Computed values

| compound | space group | system | theory | electron affinity χ [eV] |
|---|---|---|---|---|
| Cd3Zn2S2Te3(100) surface | Imm2, no. 44 | 8.6-Å-thick slab | PBEsol | 4.0 |
| Ca2MoN3(001) surface | P-1, no. 2 | 11.8-Å-thick slab | PBEsol | 3.1 |
| Cs2SCl4Br2(101) surface | I4/mmm, no. 139 | 11.9-Å-thick slab | HSE06 | 3.6 |
| In3Ga2P5 | C2 | (100) surface, 18.0 Å film | HSE06@PBE | 3.1 |